First-principles data

## aqueous [Cr(OH)2(H2O)3] complex, square pyramidal, quintet
ωB97M-V/SMD//B3LYP-D4 with no outer waters results
Wiberg bond order from Cr to hydroxide: 0.41
lowest Wiberg bond order from Cr to water: 0.09
highest Wiberg bond order from Cr to water: 0.24